Relaxed structures from a DFT study of these cases, among others:
- the reaction Cr(acac)2* + F* + Hacac(g) → Cr(acac)3* + HF(g) at a top Cr atom (originally bonded to 5 F) on CrF3(01-12) at its fivefold site
- the reaction Cr(acac)3* → Cr vacancy + Cr(acac)3(g) at a top Cr atom (originally bonded to 5 F) on CrF3(01-12) at its fivefold site
- the reaction Cr* + 3 F* → Cr vacancy + CrF3(g) at a top Cr atom (originally bonded to 5 F) on CrF3(01-12) at its fivefold site
- the reaction Cr* + 3 F* + 3 Hacac(g) → Cr vacancy + Cr(acac)3(g) + 3 HF(g) at a top Cr atom (originally bonded to 5 F) on CrF3(01-12) at its fivefold site
- the vacancy left by removing a top Cr atom (originally bonded to 5 F) and 3 F on CrF3(01-12) at its fivefold site
- the etch reaction CrF3(s) + 3 Hacac(g) → Cr(acac)3(g) + 3 HF(g) of bulk CrF3 (R-3c)
- the reaction Cr(acac)2* + F* + Sn(acac)2(g) → Cr(acac)3* + SnF(acac)(g) at a top Cr atom (originally bonded to 5 F) on CrF3(01-12) at its fivefold site
- the reaction Cr* + 3 F* + 3 Sn(acac)2(g) → Cr vacancy + Cr(acac)3(g) + 3 SnF(acac)(g) at a top Cr atom (originally bonded to 5 F) on CrF3(01-12) at its fivefold site

They can include metastable forms and reference structures, such as a clean host or a free molecule. Learned potentials proposed many of the starting structures, and made any amorphous part.

A slab (C15Cr30F87H21O6), relaxed in r2SCAN+rVV10 with the first 35 atoms held:
159
Lattice="11.023 0 0 0.7029 11.5167 0 0 0 30" pbc="T T F"
F 10.505 0.51 6
F 6.237 2.813 6
F 1.968 5.116 6
F 8.722 7.419 6
F 4.454 9.723 6
F 7.786 0.97 7.193
F 1.768 1.295 7.165
F 3.517 3.273 7.193
F 8.522 3.598 7.165
F 10.272 5.576 7.193
F 4.253 5.902 7.165
F 6.003 7.88 7.193
F 11.008 8.205 7.165
F 1.734 10.183 7.193
F 6.739 10.508 7.166
Cr 0.154 0.328 7.63
Cr 6.909 2.632 7.63
Cr 2.64 4.935 7.63
Cr 9.395 7.238 7.63
Cr 5.126 9.542 7.63
Cr 3.521 1.508 7.804
Cr 10.276 3.811 7.804
Cr 6.007 6.115 7.804
Cr 1.739 8.418 7.804
Cr 8.493 10.721 7.804
F 5.362 1.619 8.185
F 10.344 1.972 8.191
F 1.093 3.922 8.186
F 6.075 4.276 8.191
F 7.848 6.226 8.186
F 1.807 6.579 8.191
F 3.579 8.529 8.186
F 8.561 8.882 8.191
F 10.333 10.832 8.186
F 4.292 11.186 8.191
F 0.844 0.178 9.49
F 3.042 1.992 9.52
F 7.598 2.479 9.479
F 9.77 4.285 9.5
F 3.395 4.755 9.481
F 5.489 6.566 9.517
F 10.098 7.084 9.475
F 1.279 8.861 9.532
F 5.838 9.371 9.471
F 8.002 11.187 9.512
F 4.623 0.186 10.757
F 9.565 0.502 10.794
F 0.371 2.491 10.766
F 5.275 2.809 10.801
F 7.082 4.794 10.757
F 1.049 5.098 10.782
F 7.758 7.39 10.771
F 9.598 9.4 10.767
F 3.506 9.683 10.793
F 2.831 7.059 10.855
Cr 2.886 5.207 11.169
Cr 9.611 7.553 11.248
Cr 5.353 9.849 11.213
Cr 0.382 0.642 11.28
Cr 3.762 1.785 11.306
Cr 7.132 2.945 11.263
Cr 10.5 4.089 11.27
Cr 6.238 6.399 11.29
Cr 8.739 11.015 11.302
Cr 1.965 8.709 11.352
F 8.973 3.093 11.744
F 9.619 5.705 11.73
F 7.17 10.007 11.741
F 2.229 0.784 11.755
F 7.129 1.106 11.758
F 2.894 3.437 11.817
F 4.638 5.442 11.84
F 11.444 7.692 11.763
F 5.348 8.018 11.753
F 1.095 10.32 11.788
F 6.681 3.45 13.019
F 11.23 3.949 12.978
F 6.869 6.21 13.039
F 9.131 8.032 13.014
F 4.805 10.345 13.007
F 9.425 10.875 13.027
F 11.007 1.101 13.075
F 4.415 1.625 13.059
F 2.604 8.504 13.104
F 10.757 6.343 14.207
F 6.437 8.53 14.205
F 8.252 1.684 14.311
F 7.041 11.132 14.271
F 8.924 4.382 14.384
F 11.356 8.977 14.397
F 2.198 1.937 14.457
F 2.196 10.882 14.526
Cr 5.53 10.101 14.675
Cr 10.799 4.511 14.764
Cr 9.852 7.922 14.823
Cr 8.89 11.376 14.848
Cr 0.576 1.003 14.949
Cr 4.02 1.965 14.937
Cr 7.415 3.301 14.868
Cr 6.546 6.729 14.877
F 1.662 4.627 15.043
Cr 2.145 9.005 15.009
F 5.859 2.206 15.193
F 10.719 2.681 15.247
F 8.871 9.49 15.229
F 10.02 0.023 15.349
F 6.36 4.909 15.286
F 8.331 6.835 15.294
F 4.092 9.078 15.294
F 4.054 0.147 15.427
F 2.039 7.154 15.464
F 7.586 0.16 16.525
O 3.799 2.862 16.518
F 10.786 5.256 16.502
F 5.982 7.339 16.45
F 7.953 3.184 16.562
O 10.49 7.806 16.62
Cr 1.721 5.651 16.722
F 1.866 9.464 16.715
O 1.129 1.222 16.771
O 3.648 5.534 16.857
H 7.922 8.111 17.304
H 5.896 1.263 17.467
C 4.512 2.868 17.596
O 1.588 3.951 17.649
H 8.602 9.71 17.584
H 11.558 10.685 17.684
H 9.577 0.391 17.761
C 10.016 8.125 17.761
C 0.507 1.184 17.89
C 4.338 5.322 17.905
C 8.631 8.667 17.914
H 4.267 0.799 17.998
C 5.042 1.564 18.085
C 10.55 0.093 18.168
C 4.771 4.043 18.285
O 1.723 6.799 18.259
H 4.325 7.404 18.379
C 1.144 3.476 18.74
C 4.726 6.479 18.778
H 5.815 6.543 18.824
C 0.701 2.155 18.886
C 10.807 8.047 18.912
C 1.088 7.572 19.043
H 8.323 8.622 18.957
H 5.379 1.64 19.116
H 5.382 3.963 19.174
H 11.134 11.465 19.242
H 11.267 5.115 19.759
H 4.362 6.312 19.794
H 10.39 8.521 19.791
H 0.275 1.918 19.851
C 1.032 4.379 19.935
H 2.694 8.616 19.93
H 1.967 4.926 20.062
C 1.862 7.99 20.263
H 0.801 3.823 20.841
H 2.29 7.12 20.763
H 1.254 8.557 20.964

A slab (C15Cr30F87H21O6), relaxed in r2SCAN+rVV10 with the first 35 atoms held:
159
Lattice="11.023 0 0 0.7029 11.5167 0 0 0 30" pbc="T T F"
F 10.505 0.51 6
F 6.237 2.813 6
F 1.968 5.116 6
F 8.722 7.419 6
F 4.454 9.723 6
F 7.786 0.97 7.193
F 1.768 1.295 7.165
F 3.517 3.273 7.193
F 8.522 3.598 7.165
F 10.272 5.576 7.193
F 4.253 5.902 7.165
F 6.003 7.88 7.193
F 11.008 8.205 7.165
F 1.734 10.183 7.193
F 6.739 10.508 7.166
Cr 0.154 0.328 7.63
Cr 6.909 2.632 7.63
Cr 2.64 4.935 7.63
Cr 9.395 7.238 7.63
Cr 5.126 9.542 7.63
Cr 3.521 1.508 7.804
Cr 10.276 3.811 7.804
Cr 6.007 6.115 7.804
Cr 1.739 8.418 7.804
Cr 8.493 10.721 7.804
F 5.362 1.619 8.185
F 10.344 1.972 8.191
F 1.093 3.922 8.186
F 6.075 4.276 8.191
F 7.848 6.226 8.186
F 1.807 6.579 8.191
F 3.579 8.529 8.186
F 8.561 8.882 8.191
F 10.333 10.832 8.186
F 4.292 11.186 8.191
F 0.856 0.176 9.483
F 3.03 1.98 9.518
F 7.625 2.477 9.467
F 9.793 4.273 9.515
F 3.391 4.755 9.476
F 5.501 6.557 9.524
F 10.089 7.083 9.48
F 1.262 8.871 9.524
F 5.817 9.387 9.477
F 8.005 11.191 9.51
F 5.272 2.813 10.746
F 4.622 0.204 10.787
F 9.564 0.489 10.785
F 0.366 2.494 10.778
F 7.08 4.791 10.774
F 1.038 5.104 10.805
F 2.829 7.062 10.828
F 7.752 7.387 10.788
F 9.6 9.395 10.765
F 3.494 9.69 10.792
Cr 7.12 2.934 11.208
Cr 2.88 5.211 11.163
Cr 0.381 0.641 11.261
Cr 3.754 1.801 11.303
Cr 10.502 4.089 11.312
Cr 6.229 6.406 11.315
Cr 9.602 7.552 11.252
Cr 1.964 8.707 11.321
Cr 5.343 9.86 11.256
Cr 8.732 11.002 11.302
F 7.119 1.111 11.726
F 8.945 3.085 11.734
F 9.605 5.705 11.735
F 7.18 9.996 11.734
F 2.221 0.805 11.766
F 2.865 3.443 11.781
F 4.632 5.436 11.832
F 11.443 7.686 11.75
F 5.337 8.011 11.759
F 1.104 10.318 11.782
F 10.939 1.116 13.032
F 6.532 3.451 12.986
F 11.218 3.976 13.034
F 9.108 8.032 13.024
F 4.852 10.323 13.011
F 9.408 10.832 13.03
F 4.424 1.78 13.06
F 6.839 6.212 13.082
F 2.629 8.468 13.075
F 8.756 4.306 14.116
F 8.118 1.671 14.204
F 10.699 6.248 14.22
F 11.403 8.954 14.233
F 6.408 8.503 14.294
F 7.089 11.163 14.272
F 2.092 2.039 14.368
F 2.21 11.001 14.375
Cr 7.285 3.278 14.654
F 3.779 4.102 14.826
Cr 9.914 7.899 14.789
Cr 2.169 9.209 14.848
Cr 5.58 10.155 14.841
Cr 0.502 1.076 14.882
Cr 3.913 2.161 14.877
Cr 10.544 4.434 14.854
Cr 8.887 11.355 14.856
Cr 6.593 6.755 14.951
F 3.981 0.305 15.227
F 10.386 2.56 15.16
F 5.784 2.35 15.341
F 4.002 9.117 15.269
F 10.757 11.496 15.278
F 6.566 4.867 15.383
F 8.379 6.9 15.373
F 9.029 9.5 15.36
F 1.286 4.321 15.512
O 10.936 7.549 16.338
F 7.752 0.462 16.493
F 9.808 4.754 16.467
F 5.911 7.137 16.534
F 1.796 9.616 16.539
F 6.218 10.01 16.505
Cr 2.863 4.446 16.606
O 1.002 1.442 16.721
O 3.452 2.518 16.74
O 2.383 6.379 16.751
O 4.566 4.809 17.416
C 10.908 7.735 17.595
H 11.573 10.832 17.639
H 5.404 11.498 17.587
H 2.958 0.194 17.668
H 9.529 0.454 17.656
C 4.08 2.003 17.792
H 9.403 9.232 17.792
C 0.419 1.353 17.851
C 2.245 6.965 17.893
H 8.828 7.589 17.95
C 10.5 0.224 18.111
C 3.901 0.56 18.067
C 5.255 4.105 18.203
H 6.73 5.631 18.183
H 4.324 7.294 18.198
C 9.653 8.255 18.215
O 1.961 4.192 18.258
C 1.038 7.504 18.351
C 4.917 2.78 18.555
H 7.32 4.048 18.787
C 6.482 4.746 18.766
C 3.437 7.088 18.797
C 0.61 2.27 18.909
H 3.966 0.38 19.14
C 1.234 3.513 19.055
H 10.35 0.073 19.178
H 5.469 2.296 19.35
H 3.6 6.144 19.322
H 9.734 8.332 19.297
H 1.028 7.874 19.368
H 3.284 7.875 19.534
H 11.095 1.979 19.801
H 6.278 5.05 19.798
H 0.466 5.149 20.159
C 1.022 4.23 20.366
H 1.99 4.529 20.772
H 0.482 3.635 21.098

A slab (C15Cr30F87H21O6), relaxed in r2SCAN+rVV10 with the first 35 atoms held:
159
Lattice="11.023 0 0 0.7029 11.5167 0 0 0 30" pbc="T T F"
F 10.505 0.51 6
F 6.237 2.813 6
F 1.968 5.116 6
F 8.722 7.419 6
F 4.454 9.723 6
F 7.786 0.97 7.193
F 1.768 1.295 7.165
F 3.517 3.273 7.193
F 8.522 3.598 7.165
F 10.272 5.576 7.193
F 4.253 5.902 7.165
F 6.003 7.88 7.193
F 11.008 8.205 7.165
F 1.734 10.183 7.193
F 6.739 10.508 7.166
Cr 0.154 0.328 7.63
Cr 6.909 2.632 7.63
Cr 2.64 4.935 7.63
Cr 9.395 7.238 7.63
Cr 5.126 9.542 7.63
Cr 3.521 1.508 7.804
Cr 10.276 3.811 7.804
Cr 6.007 6.115 7.804
Cr 1.739 8.418 7.804
Cr 8.493 10.721 7.804
F 5.362 1.619 8.185
F 10.344 1.972 8.191
F 1.093 3.922 8.186
F 6.075 4.276 8.191
F 7.848 6.226 8.186
F 1.807 6.579 8.191
F 3.579 8.529 8.186
F 8.561 8.882 8.191
F 10.333 10.832 8.186
F 4.292 11.186 8.191
F 0.844 0.165 9.483
F 3.02 1.983 9.502
F 7.636 2.472 9.46
F 9.778 4.293 9.506
F 3.383 4.78 9.479
F 5.507 6.571 9.52
F 10.08 7.097 9.496
F 1.273 8.853 9.54
F 5.805 9.376 9.489
F 8.004 11.186 9.512
F 4.626 0.166 10.74
F 5.285 2.802 10.742
F 7.101 4.807 10.747
F 9.557 0.501 10.785
F 0.347 2.499 10.762
F 1.046 5.107 10.808
F 7.753 7.409 10.802
F 9.598 9.41 10.786
F 3.488 9.664 10.82
F 2.82 7.048 10.911
Cr 7.129 2.951 11.197
Cr 2.897 5.174 11.193
Cr 0.377 0.647 11.258
Cr 3.77 1.762 11.282
Cr 10.499 4.107 11.278
Cr 6.232 6.407 11.31
Cr 9.595 7.569 11.271
Cr 1.951 8.702 11.333
Cr 5.342 9.851 11.278
Cr 8.724 11.021 11.31
F 2.217 0.773 11.734
F 7.129 1.134 11.74
F 8.953 3.123 11.749
F 2.844 3.387 11.715
F 4.663 5.41 11.788
F 9.614 5.719 11.756
F 11.431 7.705 11.787
F 5.331 8.001 11.78
F 7.177 10.011 11.759
F 1.095 10.317 11.79
F 10.947 1.142 13.031
F 4.474 1.58 12.982
F 6.633 3.514 12.965
F 11.209 4.002 13.009
F 9.115 8.062 13.048
F 4.822 10.305 13.035
F 9.403 10.901 13.042
F 6.825 6.235 13.087
F 2.576 8.445 13.147
F 4.077 3.952 14.072
F 8.242 1.779 14.242
F 2.123 2.059 14.269
F 10.696 6.409 14.279
F 7.055 11.22 14.316
F 8.871 4.374 14.45
F 6.273 8.529 14.373
F 11.312 9.004 14.438
F 2.121 10.861 14.467
Cr 3.972 2.271 14.749
Cr 7.297 3.334 14.665
Cr 0.608 1.078 14.849
Cr 10.764 4.567 14.784
Cr 6.451 6.749 14.943
Cr 9.765 7.987 14.879
Cr 2.127 9.005 14.867
Cr 5.503 10.252 14.905
Cr 8.872 11.463 14.855
F 5.868 2.301 15.221
F 1.574 4.772 15.163
F 10.048 0.112 15.326
F 3.93 0.382 15.288
F 10.725 2.732 15.275
F 8.253 6.91 15.34
F 8.874 9.596 15.28
F 6.493 4.875 15.398
F 3.894 9.21 15.416
F 1.922 7.382 15.795
F 7.758 0.506 16.517
O 3.657 3.003 16.482
F 10.59 5.273 16.532
F 5.82 7.115 16.548
O 1.293 1.16 16.632
F 6.093 10.117 16.583
O 10.365 7.903 16.719
Cr 1.537 5.632 16.91
O 3.4 5.627 17.218
H 7.733 8.346 17.188
H 11.395 10.65 17.31
H 5.574 1.182 17.391
C 4.195 2.811 17.61
H 8.483 9.856 17.603
O 1.323 3.857 17.694
H 3.941 0.707 17.751
C 0.721 0.927 17.754
C 9.784 8.177 17.829
C 8.431 8.8 17.885
C 4.698 1.455 17.988
H 2 10.416 17.972
C 1.085 11.013 18.056
C 4.055 5.218 18.25
C 4.36 3.888 18.512
O 1.351 6.646 18.54
C 0.568 3.32 18.557
H 5.142 6.989 18.597
C 0.407 1.92 18.679
H 8.022 8.732 18.891
H 4.963 1.406 19.042
H 10.282 4.944 18.976
H 11.679 10.871 19.046
C 10.436 7.962 19.056
C 4.536 6.29 19.177
C 0.631 7.344 19.324
H 4.88 3.673 19.435
C 10.837 4.183 19.526
H 3.673 6.847 19.545
H 10.89 1.59 19.556
H 9.928 8.375 19.917
H 5.112 5.894 20.011
H 10.15 3.601 20.135
H 0.524 4.701 20.174
C 1.203 7.497 20.71
H 2.011 8.233 20.668
H 1.644 6.558 21.046
H 11.486 7.842 21.428
